Q: What does DFT (r2SCAN) give for Cu2BS3 [Cmc21, orthorhombic]?
A: The shear modulus G is 36.1 GPa, the Young modulus is 97.0 GPa, the Poisson's ratio (μ) is 0.34, the ρ$_{calc}$ is 4.26 g/cc, the bulk modulus is 103 GPa and the elastic anisotropy (universal index) is 0.37.